Calculated properties

With r²SCAN ΔSCF on r²SCAN+rVV10 geometries, we obtain for a Ga atom (in C2H6GaO; bonded to O and C, and to 2 O of the surface) of the adsorbed product of the step O-GaMe2* + N2O → O-GaMe(OMe)* + N2 (earlier: GaMe3 binds at O-H and loses Me as CH4) on hydroxylated (010) face of beta-Ga2O3 bearing 5.8 terminal and 5.8 bridging OH groups per square nanometer (adsorbate coverage of 0.73 per nm²) (remark: not checked against measurements; the product may have lower forms) a core-level Ga 2p3/2 binding-energy shift (relative to Ga bonded to 3 C in gaseous GaMe3) of -0.11 eV, an initial-state part of the Ga 2p3/2 shift (relative to Ga bonded to 3 C in gaseous GaMe3) of 0.68 eV and a final-state (screening) part of the Ga 2p3/2 shift (relative to Ga bonded to 3 C in gaseous GaMe3) of -0.79 eV.